Simulation summary

optB88-vdW//rev-vdW-DF2 run on COOH on C6H6-precovered Mo(321) (1.2 C6H6/nm²), 1.67 nm² cell (remark: the same calculation in rev-vdW-DF2 missed its lab check on clean surfaces; the clean surface's cell may differ in width) finished: change in adsorption energy from the clean surface (positive if weaker) = -0.06 eV
rev-vdW-DF2 run on OH* on Ir(111) at an EtCp precoverage of 1.2 nm⁻², 1.61 nm² cell (remark: this method missed its lab check on clean surfaces; the clean surface's cell may differ in width) finished: change in adsorption energy from the clean surface (positive if weaker) = -0.06 eV